Simulation summary

We ran DFT-LDA on trigonal In$_3$NiPd$_2$ [P-3m1] and found that its formation energy is -0.4 eV/atom. When tetragonal HfSi$_2$Ta$_2$Zr [I4mm] is calculated with MS0 (remark: doubtful: it includes the strain energy of another functional's geometry), the formation energy is -0.6 eV/atom. We ran HSE06 hybrid DFT on HfTiZn [P4/nmm] (remark: doubtful: it relaxed to a cell whose proportions differ from the given one's by over 8%) and found that its formation energy is 0.0 eV/atom. We ran BEEF-vdW on Au2CdSiSeTe3 [Cm] and found that its formation energy is -0.1 eV/atom. When cubic AuMgZnZr [F-43m] is calculated with MS2, the formation energy is -0.5 eV/atom. When CaZrSiGeO7 [P1] is calculated with N12 (remark: doubtful: it includes the strain energy of another functional's geometry), the formation energy is -2.8 eV/atom. We ran rVV10 on triclinic BrGaI$_2$ [P-1] and found that its formation energy is -0.9 eV/atom. When orthorhombic AlAs$_2$In$_2$N [Imm2] is calculated with BEEF-vdW, the formation energy is -0.1 eV/atom.